Calculations on Al2SeO6 (space group No. 58) with r²SCAN yield an average Bader volume per Al atom of 3.2 Å^3, an average Bader volume per Se atom of 6.0 Å^3 and an average Bader volume per O atom of 12.0 Å^3.
Calculations on NbVWMo (space group No. 216) with r²SCAN yield an average Bader volume per Nb atom of 15.0 Å^3, an average Bader volume per V atom of 11.3 Å^3, an average Bader volume per W atom of 19.0 Å^3 and an average Bader volume per Mo atom of 17.3 Å^3.
Calculations on Nb2FeCoIr2Zn2 (space group P-4m2) with r²SCAN yield an average Bader volume per Nb atom of 12.7 Å^3, an average Bader volume per Fe atom of 12.3 Å^3, an average Bader volume per Co atom of 12.6 Å^3, an average Bader volume per Ir atom of 20.5 Å^3 and an average Bader volume per Zn atom of 11.4 Å^3.
With r²SCAN, we obtain for Hg2PO3F (space group Ibam) an average Bader volume per Hg atom of 27.9 Å^3, an average Bader volume per P atom of 2.9 Å^3, an average Bader volume per O atom of 15.2 Å^3 and an average Bader volume per F atom of 17.2 Å^3.
With r²SCAN, we obtain for CaSc5 (space group No. 8) an average Bader volume per Ca atom of 17.2 Å^3 and an average Bader volume per Sc atom of 28.9 Å^3.
With r2SCAN+U, we obtain for Sr2NpMoO6 (space group P21/c) an average Bader volume per Sr atom of 16.5 Å^3, an average Bader volume per Np atom of 14.8 Å^3, an average Bader volume per Mo atom of 12.2 Å^3 and an average Bader volume per O atom of 13.8 Å^3.
Calculations on CsLiPdF6 (space group No. 149) with r²SCAN yield an average Bader volume per Cs atom of 36.5 Å^3, an average Bader volume per Li atom of 3.0 Å^3, an average Bader volume per Pd atom of 10.4 Å^3 and an average Bader volume per F atom of 15.7 Å^3.
Calculations on Ba2NiRuO6 (space group No. 194) with r2SCAN+U yield an average Bader volume per Ba atom of 21.3 Å^3, an average Bader volume per Ni atom of 8.2 Å^3, an average Bader volume per Ru atom of 9.6 Å^3 and an average Bader volume per O atom of 12.1 Å^3.
Calculations on NbNiGa (space group P63/mmc) with r²SCAN yield an average Bader volume per Nb atom of 14.2 Å^3, an average Bader volume per Ni atom of 13.8 Å^3 and an average Bader volume per Ga atom of 14.5 Å^3.
With r²SCAN, we obtain for TaW2MoB4 (space group No. 25) an average Bader volume per Ta atom of 11.8 Å^3, an average Bader volume per W atom of 13.4 Å^3, an average Bader volume per Mo atom of 12.4 Å^3 and an average Bader volume per B atom of 8.3 Å^3.
With r2SCAN+rVV10, we obtain for PbC2O4 (space group No. 2) an average Bader volume per Pb atom of 22.2 Å^3, an average Bader volume per C atom of 4.6 Å^3 and an average Bader volume per O atom of 14.5 Å^3.
With r2SCAN+U, we obtain for Na2Sr2NpO6 (space group No. 12) an average Bader volume per Na atom of 9.7 Å^3, an average Bader volume per Sr atom of 17.8 Å^3, an average Bader volume per Np atom of 14.2 Å^3 and an average Bader volume per O atom of 19.0 Å^3.
Calculations on Sc6Ni2Cu (space group Immm) with r²SCAN yield an average Bader volume per Sc atom of 15.1 Å^3, an average Bader volume per Ni atom of 24.7 Å^3 and an average Bader volume per Cu atom of 32.1 Å^3.
With r2SCAN+rVV10, we obtain for CaPb2Sn3Te6 (space group No. 12) an average Bader volume per Ca atom of 15.2 Å^3, an average Bader volume per Pb atom of 27.6 Å^3, an average Bader volume per Sn atom of 25.7 Å^3 and an average Bader volume per Te atom of 41.0 Å^3.
With r2SCAN+rVV10, we obtain for ordered Cs1.5K0.5AuBi (space group No. 6) an average Bader volume per Cs atom of 40.7 Å^3, an average Bader volume per K atom of 25.8 Å^3, an average Bader volume per Au atom of 35.8 Å^3 and an average Bader volume per Bi atom of 52.9 Å^3.
Calculations on Fr2Pd3Po4 (space group Fmmm) with r2SCAN+rVV10 yield an average Bader volume per Fr atom of 42.3 Å^3, an average Bader volume per Pd atom of 23.7 Å^3 and an average Bader volume per Po atom of 40.2 Å^3.
With r2SCAN+U, we obtain for Rb2Ca2NpO6 (space group No. 12) an average Bader volume per Rb atom of 25.6 Å^3, an average Bader volume per Ca atom of 12.2 Å^3, an average Bader volume per Np atom of 14.3 Å^3 and an average Bader volume per O atom of 17.2 Å^3.
With r2SCAN+rVV10, we obtain for YPSe3S (space group No. 2) an average Bader volume per Y atom of 15.2 Å^3, an average Bader volume per P atom of 13.6 Å^3, an average Bader volume per Se atom of 33.8 Å^3 and an average Bader volume per S atom of 29.0 Å^3.
With r2SCAN+U, we obtain for CrAmO3 (space group No. 62) an average Bader volume per Cr atom of 7.3 Å^3, an average Bader volume per Am atom of 16.6 Å^3 and an average Bader volume per O atom of 11.1 Å^3.
Calculations on La2CrNi3As4 (space group No. 115) with r²SCAN yield an average Bader volume per La atom of 20.8 Å^3, an average Bader volume per Cr atom of 13.1 Å^3, an average Bader volume per Ni atom of 13.6 Å^3 and an average Bader volume per As atom of 20.5 Å^3.
With r²SCAN, we obtain for Mg5In4Ga2 (space group No. 55) an average Bader volume per Mg atom of 7.9 Å^3, an average Bader volume per In atom of 34.1 Å^3 and an average Bader volume per Ga atom of 32.0 Å^3.
Calculations on Ni2HfSi (space group P63/mmc) with r²SCAN yield an average Bader volume per Ni atom of 13.5 Å^3, an average Bader volume per Hf atom of 12.7 Å^3 and an average Bader volume per Si atom of 14.1 Å^3.
Calculations on La2CdIn5 (space group No. 139) with r²SCAN yield an average Bader volume per La atom of 23.8 Å^3, an average Bader volume per Cd atom of 26.0 Å^3 and an average Bader volume per In atom of 28.2 Å^3.
Calculations on Hf2Ru5B2As (space group No. 127) with r²SCAN yield an average Bader volume per Hf atom of 12.1 Å^3, an average Bader volume per Ru atom of 15.5 Å^3, an average Bader volume per B atom of 7.7 Å^3 and an average Bader volume per As atom of 14.4 Å^3.